Calculated properties

Task: estimate the r²SCAN result for an isolated [110] nanowire with a diameter of 0.78 nm, made of ScAl (Pm-3m, No. 221) (Al6Sc6 per period, 12 atoms in total) (remark: this method missed its lab check on elements' work functions; magnetic here, unlike the bulk, perhaps spuriously).
Answer: work function 3.34 eV

Q: What does r2SCAN+rVV10//rev-vdW-DF2 give for the reaction Hf(CH3)2Cp2(g) + SiH3N(CH3)2(g) → HfSi(s) + 2 CpH(g) + HN(CH3)2(g) + 1/2 C2H4(g) + CH4(g) (remark: this method missed its lab check, putting depositions too far uphill)?
A: The electronic reaction energy is 0.94 eV, the reaction free energy with each gas at 1 bar (200 °C) is -0.56 eV, the reaction free energy with each gas at 1 bar (300 °C) is -0.90 eV and the reaction free energy with each gas at 1 bar (400 °C) is -1.22 eV.